Computed values

FeB-type titanium monosilicide, +3.6% shear, axes [100] and [010] | PBE | N(E) within ~0.2 eV of E_F 0.318 states/eV per atom | elastic strain energy 8.872 meV/atom | shear stress component 5.281 GPa